Computed values

1. MoWSe$_{6}$ (Amm2): HSE (remark: doubtful: it includes the strain energy of another functional's geometry) E$_{mix}$ (ref. MoSe$_{3}$ and WSe$_{3}$, both Cmcm) 1.738 meV atom⁻¹
2. TiFeTe (F-43m): GGA-PBEsol theoretical max. energy gap near E$_{F}$ 0.977 eV, theoretical energy gap between occupied and unoccupied states 0.977 eV
3. TaNb$_{2}$WS$_{8}$ (R3m), Br$_{S}$ defect (site 5 of 8), on 1 of 24 sublattice sites: optB88-vdW (remark: doubtful: it includes the strain energy of another functional's geometry) energy of substitution -0.16 eV
4. In$_{2}$AsSb(110) slab (I-42d), d$_{slab}$ = 11.2 Å: GGA-PBEsol E$_{vac}$ − E$_{VBM}$ 4.70 eV